Calculated properties

- orthorhombic NbV₃Ni₂ in Fmm2, #42, in the Ta₃NbNi₂ lattice: PET-OMat-S (machine-learned potential) lowest q = 0 optical phonon frequency ν_opt (minus sign if imaginary) 98.27 cm⁻¹
- rhombohedral BeCd₂ZnSe₄ in R3m, #160: DFT-PBEsol lowest q = 0 optical phonon frequency ν_opt (minus sign if imaginary) 27.50 cm⁻¹
- rhombohedral BeCu₄S₄Te in R3m, #160: DFT-r2SCAN lowest q = 0 optical phonon frequency ν_opt (minus sign if imaginary) 40.84 cm⁻¹
- orthorhombic TiTaNi₂Si₂ in Amm2, #38: MACE-MPA-0 (machine-learned potential) (remark: doubtful: it relaxed to a cell whose proportions differ from the given one's by over 8%) lowest q = 0 optical phonon frequency ν_opt (minus sign if imaginary) 97.88 cm⁻¹
- tetragonal ScZn₂Si in P4/mmm, #123: DFT (LDA) lowest q = 0 optical phonon frequency ν_opt (minus sign if imaginary) 122.6 cm⁻¹
- orthorhombic InGa₃PSb₂As in Pmm2, #25, -3% strain along [001], no Poisson relaxation: DFT-PBEsol lowest q = 0 optical phonon frequency ν_opt (minus sign if imaginary) 47.76 cm⁻¹
- hexagonal Sc₃ZnC in P6₃/m, #176: MACE-MPA-0 (machine-learned potential) (remark: doubtful) lowest q = 0 optical phonon frequency ν_opt (minus sign if imaginary) 26.32 cm⁻¹
- La2FeAlO6 in I4/m, -1.5% biaxial strain in the (001) plane: SevenNet-0 (machine-learned potential) (remark: not the ground state) lowest q = 0 optical phonon frequency ν_opt (minus sign if imaginary) -84.38 cm⁻¹
- tetragonal Ti₂PdNiZn₂In₂ in P4̄m2, #115, in the Zr₂PdNiZn₂In₂ lattice: DFT-PBEsol lowest q = 0 optical phonon frequency ν_opt (minus sign if imaginary) -32.17 cm⁻¹
- monoclinic Cu₂ZnSiS₃Se in Cm, #8: DFT-PBEsol lowest q = 0 optical phonon frequency ν_opt (minus sign if imaginary) 75.03 cm⁻¹
- trigonal Mg₂YAs₂ in P3̄m1, #164: BLYP lowest q = 0 optical phonon frequency ν_opt (minus sign if imaginary) 114.3 cm⁻¹
- Ir5Pt in Cmmm, +1% biaxial strain in the (001) plane: DFT-HSE06 lowest q = 0 optical phonon frequency ν_opt (minus sign if imaginary) 103.2 cm⁻¹
- hexagonal YAl₂ in P6/mmm, #191: DFT-PBEsol lowest q = 0 optical phonon frequency ν_opt (minus sign if imaginary) 154.7 cm⁻¹
- monoclinic Mg₂Pb₄TeSSe₄ in C2/m, #12: DFT-r2SCAN lowest q = 0 optical phonon frequency ν_opt (minus sign if imaginary) -48.99 cm⁻¹
- tetragonal Ag₂Au in I4/mmm, #139: DFT-HSE06 lowest q = 0 optical phonon frequency ν_opt (minus sign if imaginary) 75.12 cm⁻¹
- HfTi3C2 in Pm: DFT-PBEsol lowest q = 0 optical phonon frequency ν_opt (minus sign if imaginary) 158.7 cm⁻¹, electron-phonon coupling strength λ 0.337, mean free path of electrons at 300 K 5.462 nm